Within PBEsol, Na2AgCl3 in Immm is found to have a Debye temperature (elastic) of 234.2 K.
Within LDA, MgZn3Se2Te2 in Amm2 is found to have an effective mass of electrons of 0.10 m₀.
AgZn2InO4 in I-42m was studied in HSE06, where its V/N equals 14.0 Å^3/atom.
Within PET-MAD-S 1.6 (machine-learned potential), CaLuSeS in R3m (remark: without LO-TO splitting) is found to have a top zone-centre optical mode of 268 cm-1.
P3O4Br in P4/mmm was studied in LDA, where its V/N equals 11.7 Å^3/atom.
Sc2Ru3Ga in Cmmm was studied in PBEsol, where its lowest ω_opt(Γ) (< 0 if imaginary) equals 103.3 cm-1, its electron-phonon coupling constant λ equals 0.425 and its mean free path of electrons at 300 K equals 5.920 nm.
Mg5CdO6 in Amm2 was studied in PBEsol (remark: without LO-TO splitting), where its top zone-centre optical mode equals 630 cm-1.
Within PBEsol, CaNiAg in Imma is found to have a v_L (polycrystal) of 4.519 km/s, a v_t (polycrystal) of 2.343 km/s and a Debye temperature (elastic) of 299.1 K.
Bi4Se4I3Br in Cm was studied in HSE06+D3(BJ), where its theoretical band-gap energy equals 1.79 eV.
RbNaCdTe2 in I-4m2 was studied in B1WC, where its theoretical band-gap energy equals 1.88 eV.
Within LAK, ordered ThNBr0.25Cl0.75 in I4mm is found to have an effective mass of electrons of 0.74 m₀.
Na2YInI6 in R3 was studied in r²SCAN, where its effective mass of electrons equals 1.03 m₀.